[HSE06 on r2SCAN geometries] am-InGaZnO4, In atom (bonded to 5 O at 2.02 to 2.35 Å), quenched structure 2, no defects (remark: such values missed their lab check, which had only other elements; a learned potential made the glass; the sign means little, as η is near 1): quadrupole coupling C_Q of ¹¹⁵In = -328 MHz